crystal  system  method  remark  result
amorphous InGaZnO4  reaction Ga-O + CH3OH → Ga-OCH3 + H-O of one molecule with one Ga-O bond, at one 1.86 Å bond picked as typical, with the attacked Ga bonded to 5 O, and the leaving O to 2 Ga, 1 In and 1 Zn at angles of 91°, 100° and 158° to the bond  transition-state theory on r²SCAN+rVV10  not checked against measurements; a learned potential made the glass; other bonds change too; the search is unsure in glasses with a metal; the attacked bond doesn't fully break; includes a lasting rearrangement of the glass; no tunnelling or back reaction  log10(r/s⁻¹) for the per-bond rate r at 400 °C and an equilibrium gas pressure of 1 bar -17.1; log10(r/s⁻¹) for the per-bond rate r at 900 °C and an equilibrium gas pressure of 1 bar -8.4
Hf2Si2O5N2 in the amorphous state  reaction Si-O + HBr → Si-Br + H-O of one molecule with one Si-O bond, one typical bond, r = 1.67 Å, θ(Si–O–Si) = 129°, nearest neighbors of attacked Si: 2 O and 2 N, of leaving O: 2 Si  transition-state theory on r²SCAN+rVV10  not checked against measurements; a learned potential made the glass; other bonds change too; the search is unsure in glasses with a metal; the highest of 2 saddles; no tunnelling or back reaction  log10(r/s⁻¹) for the per-bond rate r at 400 °C and an equilibrium gas pressure of 1 bar -11.0; log10(r/s⁻¹) for the per-bond rate r at 900 °C and an equilibrium gas pressure of 1 bar -4.3
ZrSiO4 in the amorphous state  reaction Si-O + H2 → Si-H + H-O of one molecule with one Si-O bond, at a representative 1.67 Å Si–O bond, with the attacked Si coordinated by 4 O, and the leaving O by 1 Si and 2 Zr at 126° and 129° to that bond  transition-state theory on r²SCAN+rVV10  not checked against measurements; a learned potential made the glass; the search is unsure in glasses with a metal; no tunnelling or back reaction  log10(r/s⁻¹) for the per-bond rate r at 400 °C and an equilibrium gas pressure of 1 bar -12.4; log10(r/s⁻¹) for the per-bond rate r at 900 °C and an equilibrium gas pressure of 1 bar -4.3
amorphous SnO2  reaction Sn-O + CH3OH → Sn-OCH3 + H-O of one molecule with one Sn-O bond, at one 2.09 Å bond picked for a low product, with the attacked Sn bonded to 6 O, and the leaving O to 3 Sn at angles of 106° and 124° to the bond  transition-state theory on r²SCAN+rVV10  not checked against measurements; a learned potential made the glass; other bonds change too; the search is unsure in glasses with a metal; a higher saddle may lie on the way; no tunnelling or back reaction  log10(r/s⁻¹) for the per-bond rate r at 400 °C and an equilibrium gas pressure of 1 bar -9.7; log10(r/s⁻¹) for the per-bond rate r at 900 °C and an equilibrium gas pressure of 1 bar -4.1
ZnSnO3 in the amorphous state  reaction Zn-O + H2 → Zn-H + H-O of one molecule with one Zn-O bond, at a representative 2.07 Å Zn–O bond, attacked Zn coordinated by 4 O, leaving O by 3 Zn and 1 Sn at 80°, 109° and 125° to the bond  transition-state theory on r²SCAN+rVV10  not checked against measurements; a learned potential made the glass; other bonds change too; may be several orders of magnitude too high; the search is unsure in glasses with a metal; reducing the cations instead may be far more favourable; the energy may include a settling of the glass; a higher saddle may lie on the way; no tunnelling or back reaction  log10(r/s⁻¹) for the per-bond rate r at 25 °C and an equilibrium gas pressure of 1 bar -24.5
a-Si:H with 10 at.% H (H12Si108 model)  reaction Si-Si + CH3OH → Si-OCH3 + H-Si of one molecule with one Si-Si bond, at one typical 2.29 Å bond, attacked Si bonded to 2 H and 2 Si, leaving Si bonded to 4 Si at 101°, 103° and 132° to the bond  transition-state theory on r²SCAN+rVV10  not checked against measurements; a learned potential made the glass; other bonds change too; some cells of the glass have a lower form; the highest of 2 saddles; the attacked bond doesn't fully break; a higher saddle may lie on the way; no tunnelling or back reaction  log10(r/s⁻¹) for the per-bond rate r at 400 °C and an equilibrium gas pressure of 1 bar -15.3; log10(r/s⁻¹) for the per-bond rate r at 900 °C and an equilibrium gas pressure of 1 bar -6.9